Calculated properties

According to r2SCAN with HSE06 band edges, HfRh/a-Al2O3 (remark: a learned potential made the glass; doubtful) has a p-type Schottky barrier height of 4.41 eV.

According to r2SCAN with HSE06 band edges, ScSi3/a-ZrO2 (remark: a learned potential made the glass; doubtful) has a p-type Schottky barrier height of 4.09 eV.

According to r2SCAN with HSE06 band edges, Re on amorphous HfO2 (remark: a learned potential made the glass; doubtful) has a p-type Schottky barrier height of 3.72 eV.

At the r2SCAN with HSE06 band edges level, Pt3Ca/a-ZrO2 (remark: a learned potential made the glass; doubtful) shows a p-type Schottky barrier height of 3.78 eV.

At the r2SCAN with HSE06 band edges level, IrZr/a-HfO2 (remark: a learned potential made the glass; doubtful) shows a p-type Schottky barrier height of 4.06 eV.

According to r2SCAN with HSE06 band edges, Pb3Ba/a-Al2O3 (remark: a learned potential made the glass; doubtful) has a p-type Schottky barrier height of 4.93 eV.

At the r2SCAN+rVV10 with HSE06 band edges level, PbI2 monolayer/W(110) (remark: the sheet didn't stay whole; this method failed a lab check: a barrier's change between two contacts, against spectra) shows a p-type Schottky barrier height of 1.23 eV.

According to r2SCAN+rVV10 with HSE06 band edges, PbS(100) contacted by YSb(100) (remark: this method failed a lab check: a barrier's change between two metals on one substrate) has a p-type Schottky barrier height of 0.920 eV.

According to r2SCAN with HSE06 band edges, CaCd/a-Al2O3 (remark: a learned potential made the glass; doubtful) has a p-type Schottky barrier height of 5.04 eV.

According to r2SCAN with HSE06 band edges, Ru3Y/a-ZrO2 (remark: a learned potential made the glass; doubtful) has a p-type Schottky barrier height of 4.12 eV.

At the r2SCAN with HSE06 band edges level, Mo3Pt/a-SiO2 (remark: a learned potential made the glass; doubtful) shows a p-type Schottky barrier height of 4.95 eV.

According to r2SCAN+rVV10 with HSE06 band edges, P42/mnm MoO2(100) on Fm-3m PbS(111) (remark: this method failed a lab check: a barrier's change between two metals on one substrate) has a p-type Schottky barrier height of -0.198 eV.